DFT results

crystal, symmetry, theory, enthalpy of formation [eV per atom]
CeRh2B2, Fddd, r2SCAN, -0.73